Simulation summary

gallium-doped ZrO2 in the polar Pca2_1 phase, Ga on 12.5% of cation sites with compensating V_O on 3.12% of O sites, clamped to the polar phase's (001) plane at +2% biaxial strain, in its own lowest orientation, one quasi-random Zr28Ga4O62 cell by r2SCAN+rVV10 (remark: not checked against measurements; the best-oriented polar phase is strongly distorted) -> total energy referenced to the monoclinic film 15.9 meV per formula unit
SiO2(101) (α-cristobalite, 4.9 single silanols/nm²), band of the B-O stretch of O bonded to B and Hf (mixed with the B-O stretch of O bonded to B and Si; one mode per cell) at the reacting site after the step B-O-H* + Hf(NMe2)4 → B-O-Hf(NMe2)3* + HNMe2 (earlier: BCl3 binds at O-H and loses Cl as HCl, then H2O replaces the grafted group's Cl with OH, releasing HCl (twice)), 1.6 nm² cell by r2SCAN+rVV10 (remark: the product may have lower forms) -> avg. bond length (stretching bonds) 1.348 Å, longitudinal interatomic force constant (Cartesian IFC) of the bond 28.7 eV/Å², contrib. of named motion to band 50 %
Ta_3/(2×1)-O/W(110) (θ_O = 0.5 ML, O at 3-fold hollow sites), lowest form found, including any reaction with the surface by PBEsol (remark: the same calculation in r2SCAN+rVV10 missed its lab check; it reacts with the surface, and a lower structure may well be missing) -> −E_form per atom of the adsorbed cluster, relative to isolated adatoms (positive = stable) 1.10 eV, formation energy per atom relative to the bulk metal 0.18 eV, average binding energy per atom of the supported cluster, free-atom reference (positive = bound) 8.75 eV
amorphous Si2N2O with NH2, OH and NH surface densities of 1.7, 3.4 and 3.4 nm⁻², respectively, etch step (*NH)2(*O)Si(OH) + HCl(g) → (*NH)2SiCl(OH) + *OH (HCl breaking the Si-O back bond), at the Si that starts bonded to O at 1.62, O at 1.66, N at 1.70 and N at 1.73 Å, whose 1.66 Å bond breaks, 1.18 nm² cell by r2SCAN+rVV10 (remark: not checked against measurements; one patch of a glass that a learned potential made; one site of one small amorphous model; the surface is metastable, as it has a lower form) -> reaction energy E_rxn of product formation at the best site located, referenced to infinitely separated reactants -0.36 eV